First-principles data

1. gas-phase reaction SiF3(NC4H8) → SiF3 + NC4H8, NC4H8: pyrrolidino: a collision-limit estimate on ωB97M(2)//PBE0-D3(BJ) (remark: not checked against measurements) log10 of an upper bound on the high-pressure rate constant in s⁻¹ (200 °C) -29.4, log10 of an upper bound on the high-pressure rate constant in s⁻¹ (300 °C) -20.9, log10 of an upper bound on the high-pressure rate constant in s⁻¹ (400 °C) -14.9
2. oxidative attack of Br$_2$ on the Ga–As bond of the GaCl$_2$(H$_2$O)–AsH$_2$ cluster model of GaAs in water, 3 further explicit waters, etchant at 1 mol/L, multistep oxidation: ωB97M-V/SMD//B3LYP-D4 (remark: this method missed its lab check; in ωB97M-V/SMD it lies below a neighboring minimum, so is no barrier from that side; includes the metal's uptake of water; the metal may hold too few waters) Gibbs energy of the fifth transition state relative to the separated reactants (H transfer, 25 °C) -125.1 kJ/mol
3. alpha-Al2O3 (R-3c), Rh on Al's site: r2SCAN with HSE06 band edges (remark: less sure for a partly filled d or f shell; the host's gap may be too narrow) transition level above valence band (+1/0) 1.95 eV, transition level below conduction band (+1/0) 6.16 eV, transition level above valence band (0/-1) 5.58 eV, transition level below conduction band (0/-1) 2.53 eV, transition level above valence band (-1/-2) 6.33 eV, transition level below conduction band (-1/-2) 1.78 eV
4. H-terminated Ge(110) (one H per surface Ge atom), etch step (*Ge)(*GeH)2GeH + HF(g) → (*GeH)2GeHF + *GeH (HF breaking the Ge-Ge back bond), 1.36 nm² cell: r2SCAN+rVV10 Ge-F distance at the transition state (a bond that the reaction forms) 2.17 Å, Ge-H distance at the transition state (a bond that the reaction forms) 2.02 Å, F-H distance at the transition state (a bond that the reaction breaks) 1.01 Å, Ge-Ge distance at the transition state (a bond that the reaction breaks) 3.29 Å
5. isolated slab with 16 metal-atom layers built from bulk P21/c ZrO$_2$ in the (011) orientation, bare: one-shot HSE06 on r2SCAN+rVV10 orbitals and geometries (remark: not checked against measurements; the k-mesh can miss a band edge) electron affinity (from the bulk band edge, mean of both faces) 1.70 eV
6. NbP (#109), freestanding [110]-oriented nanowire, 1.25 nm in diameter,, 36 atoms per repeat, as Nb18P18: r2SCAN meta-GGA share of the bulk's bonds lost in the ideal cut (bonds of up to 3.06 Å) 18 %, share of undercoordinated atoms in the ideal cut 56 %
7. amorphous Si$_3$N$_4$ with 4.3×10¹⁴ cm⁻² NH$_2$ and 4.3×10¹⁴ cm⁻² NH, Mo(CO)6 adsorbed on a full inhibitor layer of 2,2,6,6-tetramethyl-3,5-heptanedione (enol) (bound by Hthd + NH2* → C11H19O2* + NH3; 1.7 per nm²), less one molecule per cell,, 1.16 nm² cell, gas at 10 Pa: transition-state theory on optB88-vdW//r2SCAN+rVV10 (remark: not checked against measurements; one patch of a glass that a learned potential made; the reference layer relaxed to a lower form; the slab has a lower form; with estimated vibrations) log10 of the equilibrium fractional coverage by the intact molecule, ignoring reactions (250 °C) -5.2
8. Si (Fd-3m) doped with 1.56 at.% substitutional As (7.7×10²⁰ cm⁻³), periodic array of neutral dopants, at the undoped r2SCAN lattice, no spin-orbit coupling: TASK on r2SCAN geometries (remark: not checked against measurements) Fermi level above the conduction band edge (undoped host with as many electrons in rigid bands) 0.247 eV, density of states at the Fermi level (undoped host with as many electrons in rigid bands) 5.8e+21 per eV per cm³